{"compound": "Si-site Ru at the Σ11 symmetric tilt grain boundary with (113) boundary plane and [1-10] tilt axis in fluorite CoSi2", "system": "substitutional at the most open Si site, one solute per 0.94 nm²", "method": "DFT (r2SCAN)", "remark": "not checked against measurements; the solute relaxes over 1 Å off that site", "segregation energy E_seg (zero: solute substituting in bulk CoSi2, negative: bound) [eV]": 0.14}
{"compound": "substitution of Si by As at the coincidence interface formed by the Si-terminated (111) surface of CoSi2 and the Ta-terminated (0001) surface of WC-type TaN", "system": "one impurity atom per 0.86 nm², near-coincidence match of 7:12 surface cells, in-plane rotation 10.9°, misfit accommodated by straining TaN -2.2% and -2.2%", "method": "DFT (r2SCAN)", "remark": "not checked against measurements; an idealized interface, with no sites tried inside the TaN", "lowest segregation energy, referenced to a substitutional site in bulk CoSi2 (negative values favour segregation) [eV]": -0.41}